{"formula": "a-InGaZnO4 obtained at a quenching rate of 270 K ps⁻¹", "case": "O atom (neighbours Ga at 1.82 Å (which has 4 O), In at 2.02 Å (5 O), Zn at 2.05 Å (4 O); 2.55 Å from the defect) at interstitial H (charge -1; as H on metal; nearest metals Zn at 1.7 Å, In at 2.0 Å, Zn at 2.1 Å, Ga at 2.7 Å and Ga at 3.4 Å)", "xc": "r2SCAN", "remark": "not checked against measurements; a learned potential made the glass; usually not the lowest form at this charge; without the cell's charged background, about 0.2 eV higher per unit of positive charge; with the core hole its sign may differ", "initial-state oxygen 1s core-electron binding energy minus its mean value in the film without defects [eV]": -0.12, "O 1s binding energy shift without final-state effects, relative to the same atom in the absence of the defect [eV]": -0.29}
{"formula": "dried amorphous SiO2, with strained, exposed Si and 1.4 free OH per nm²", "case": "C atom (in C2H5; bonded to 2 H and C, and to Si of the surface) of reacted GaEt3 (split into C4H10Ga (on O) and C2H5 (on Si)), coverage 0.69 per nm²", "xc": "HSE06 ΔSCF on r²SCAN+rVV10 geometries", "remark": "not checked against measurements; one small patch, and a learned potential made the glass; the surface is metastable, as it has a lower form; other products may be lower", "core-level C 1s binding-energy shift (relative to C bonded to 2 H, C and Ga in gaseous GaEt3) [eV]": 0.87}
{"formula": "bare Ru(0001) surface", "case": "reaction MoO2Cl2 → MoOCl2* + O* at a full inhibitor layer of bis(dimethylamino)dimethylsilane (bound by SiMe2(NMe2)2 → SiC6H17N2* + ½ H2; 1.9 per nm²), supercell area of 1.57 nm²", "xc": "r²SCAN+rVV10", "remark": "not checked against measurements; the inhibitors move aside, over an unknown barrier; the top may be a constrained point on the way into the layer", "apparent activation energy relative to the separated reactants [eV]": -0.92, "ETS(inhibited) − ETS(uninhibited), each at its best site [eV]": 2.14}
{"formula": "Si(100)-(2×1), with one OH and one H on each dimer, and every OH on the same side of the row", "case": "C atom (in C4H8O; bonded to 2 H and 2 C; one of 2 alike) of reacted butanal (inserted into a surface Si-Si bond), coverage 0.85 per nm²", "xc": "r²SCAN ΔSCF on r²SCAN+rVV10 geometries", "remark": "not checked against measurements; other products may be lower", "core-level C 1s binding-energy shift (relative to C bonded to 2 H and 2 C in gaseous butanal, 1.52 and 1.52 Å from its heavy neighbours) [eV]": -1.40, "initial-state part of the C 1s shift (relative to C bonded to 2 H and 2 C in gaseous butanal, 1.52 and 1.52 Å from its heavy neighbours) [eV]": -0.06, "final-state (screening) part of the C 1s shift (relative to C bonded to 2 H and 2 C in gaseous butanal, 1.52 and 1.52 Å from its heavy neighbours) [eV]": -1.34}